Simulation summary

Formula	Symmetry	Case	Theory	Remark	Surface formation energy [J m-2]
Ba2As	#225	(110) surface plane, film 8.2 angstroms in thickness	r2SCAN+SOC	doubtful: it includes the strain energy of another functional's geometry	0.51
ZnCa2O3	#36	(110) surface plane, film 11.2 angstroms in thickness	HSE12s	doubtful: it includes the strain energy of another functional's geometry	1.41